First-principles data

| Crystal | Symmetry | Functional | Remark | Result |
|---|---|---|---|---|
| As2 Na1 S3 | Cm, no. 8 | hybrid DFT (HSE06) | - | theoretical least direct gap 2.61 eV; theoretical band gap with spin-orbit coupling 2.52 eV |
| F5 Ga1 Pb1 | I4/m, no. 87 | hybrid DFT (HSE06) | - | theoretical least direct gap 6.58 eV; theoretical band gap with spin-orbit coupling 5.97 eV; theoretical least direct gap with spin-orbit coupling 6.17 eV |
| C₁₂H₉FN₂O | Cc, no. 9 | hybrid DFT (HSE06) | - | theoretical least direct gap 3.96 eV; theoretical band gap with spin-orbit coupling 3.95 eV |
| F2 H3 K3 O8 S2 | C2, no. 5 | hybrid DFT (HSE06) | - | theoretical least direct gap 7.56 eV; theoretical band gap with spin-orbit coupling 7.55 eV |
| NdTbCu2O2Te2 | P4mm | DFT (r2SCAN) | 4f levels left out | theoretical least direct gap 2.07 eV; theoretical band gap with spin-orbit coupling 1.36 eV; theoretical least direct gap with spin-orbit coupling 1.88 eV |
| Ag1 Na2 P1 Se4 | I-4, no. 82 | hybrid DFT (HSE06) | - | theoretical least direct gap 1.83 eV; theoretical band gap with spin-orbit coupling 1.82 eV |
| CaIrF₆·2H₂O | P2₁/c, no. 14 | hybrid DFT (HSE06) | - | theoretical least direct gap 2.21 eV |
| K2 P3 | Fddd, no. 70 | hybrid DFT (HSE06) | - | theoretical least direct gap 1.65 eV; theoretical band gap with spin-orbit coupling 1.65 eV |
| B2 Ba1 Li4 N4 | P-1, no. 2 | hybrid DFT (HSE06) | - | theoretical least direct gap 4.70 eV; theoretical band gap with spin-orbit coupling 4.28 eV |
| AmTaF7 | P21/m | hybrid DFT (HSE06) | - | theoretical least direct gap 1.23 eV |
| Rb3Ac2PuS6 | C2/m | hybrid DFT (HSE06) | - | theoretical least direct gap 3.02 eV |
| Cs2Yb2AsP | P4mm | hybrid DFT (HSE06) | - | theoretical least direct gap 1.50 eV; theoretical band gap with spin-orbit coupling 0.91 eV; theoretical least direct gap with spin-orbit coupling 0.95 eV |
| Mn1 Se3 Zr1 | C2/m, no. 12 | hybrid DFT (HSE06) | - | theoretical least direct gap 1.07 eV |
| Cl5 Cs1 K2 Pb1 | Immm, no. 71 | r2SCAN+rVV10 | - | theoretical least direct gap 3.65 eV; theoretical band gap with spin-orbit coupling 2.83 eV |
| Li1 Se8 Y5 | F-43m, no. 216 | hybrid DFT (HSE06) | - | theoretical least direct gap 2.78 eV; theoretical band gap with spin-orbit coupling 2.65 eV; theoretical least direct gap with spin-orbit coupling 2.65 eV |
| Ca1 O8 P2 Si1 | C2/m, no. 12 | DFT (r2SCAN) | - | theoretical least direct gap 6.66 eV |